PBEsol on HSE06 geometries predicts that a vanadium atom occupying a Zr lattice site in monoclinic ZrO2 (charge 0, spin 1/2, about C1 symmetry, nucleus: O with 1 V at 1.87 Å and 2 Zr at 2.09 to 2.18 Å, 1.87 Å from the atom with the most spin) has a ¹⁷O isotropic hyperfine coupling constant of 4.62 MHz, an anisotropic ¹⁷O hyperfine coupling constant b (A∥ = a + 2b) of -6.23 MHz, a ¹⁷O quadrupolar coupling constant C_Q of -1.96 MHz and a Voronoi atomic spin population ρ of 0.021 electrons. DD-PBE0 on HSE06 geometries predicts that Be on Ga's site next to Zn on Ga's site in wurtzite GaN [P63mc] (charge -1, spin 1/2, about C1 symmetry, nucleus: Ga with 4 N at 1.94 to 1.95 Å, 1.95 Å from the atom with the most spin) (remark: the isotropic part lacks core polarization) has an A_iso(⁶⁹Ga) of -95.7 MHz and a b(⁶⁹Ga) (axial hf term, A∥ = a + 2b) of -1.20 MHz.